Within AMSET (on r2SCAN's bands), monoclinic Na$_{3}$AcBi$_{2}$Se$_{6}$ (No. 12) (light: 520, lifetime: 1, gap: HSE06, bands: semilocal) is found to have an electron mobility in the cell of 5.1 cm²/Vs and a hole drift mobility in the PV cell of 8.6 cm²/Vs.
Within a device simulation on DFT inputs, orthorhombic ordered Hg$_{0.5}$Zn$_{0.5}$S (No. 33) (light: 638, lifetime: 1, gap: HSE06, bands: semilocal, electron mobility: 549, hole mobility: 25) (remark: with an input set by hand) is found to have an electron mobility in the cell of 549.0 cm²/Vs and a hole drift mobility in the PV cell of 25.0 cm²/Vs.